First-principles data

| compound | symmetry | functional | result |
|---|---|---|---|
| ScTi2N3 | P-3m1 | r2SCAN+DMFT at 600 K with no U on the anions | DMFT optical conductivity integrated up to 0.5 eV, normalized to the band-structure value 98 %; DMFT-calculated visible light transmission (VLT) through a 10 nm layer 75 %; α_sol (flat metal surface, DMFT) 38 %; DMFT absorption coefficient at 633 nm 39.9 per μm; reflectivity at 633 nm (DMFT) 61 %; band gap in the paramagnetic state (DMFT optics) 0.0 eV |
| Nb5V4O12 | Pm | r2SCAN+DMFT at 600 K with no U on the anions | DMFT optical conductivity integrated up to 0.5 eV, normalized to the band-structure value 12 %; T_vis of a 10 nm metal film from DMFT 55 %; α_sol (flat metal surface, DMFT) 72 %; DMFT absorption coefficient at 633 nm 20.4 per μm; reflectivity at 633 nm (DMFT) 28 %; E_g (paramagnetic, DMFT optics) 0.0 eV |
| Mg4Ni6Ge2AsO16 | C2/m | r2SCAN+DMFT at 600 K with no U on the anions | DMFT optical conductivity integrated up to 0.5 eV, normalized to the band-structure value 32 %; T_vis of a 10 nm metal film from DMFT 95 %; solar-weighted absorptance of a smooth, flat surface from dynamical mean-field theory 86 %; DMFT absorption coefficient at 5000 nm 17.7 per μm; reflectivity at 5000 nm (DMFT) 86 %; band gap in the paramagnetic state (DMFT optics) 0.0 eV |
| TiRuO4 | Cmmm | r2SCAN+DMFT at 600 K with no U on the anions | DMFT optical conductivity integrated up to 0.5 eV, normalized to the band-structure value 67 %; T_vis of a 10 nm metal film from DMFT 65 %; solar-weighted absorptance of a smooth, flat surface from dynamical mean-field theory 71 %; DMFT absorption coefficient at 5000 nm 22.3 per μm; reflectivity at 5000 nm (DMFT) 84 %; band gap in the paramagnetic state (DMFT optics) 0.0 eV |
| Sr3Ti3O8 | Pmma | r2SCAN+DMFT at 600 K with no U on the anions | DMFT optical conductivity integrated up to 0.5 eV, normalized to the band-structure value 84 %; DMFT-calculated visible light transmission (VLT) through a 10 nm layer 93 %; α_sol (flat metal surface, DMFT) 75 %; DMFT absorption coefficient at 633 nm 4.6 per μm; reflectivity at 633 nm (DMFT) 10 %; band gap in the paramagnetic state (DMFT optics) 0.0 eV |
| Ti2N2F | C2/c | r2SCAN+DMFT at 600 K with no U on the anions | DMFT optical conductivity integrated up to 0.5 eV, normalized to the band-structure value 86 %; DMFT-calculated visible light transmission (VLT) through a 10 nm layer 65 %; α_sol (flat metal surface, DMFT) 72 %; DMFT absorption coefficient at 633 nm 18.7 per μm; reflectivity at 633 nm (DMFT) 23 %; band gap in the paramagnetic state (DMFT optics) 0.0 eV |
| LiTiO2 | Fd-3m | r2SCAN+DMFT at 600 K with no U on the anions | DMFT optical conductivity integrated up to 0.5 eV, normalized to the band-structure value 80 %; DMFT-calculated visible light transmission (VLT) through a 10 nm layer 93 %; α_sol (flat metal surface, DMFT) 62 %; DMFT absorption coefficient at 633 nm 11.0 per μm; reflectivity at 633 nm (DMFT) 10 %; band gap in the paramagnetic state (DMFT optics) 0.0 eV |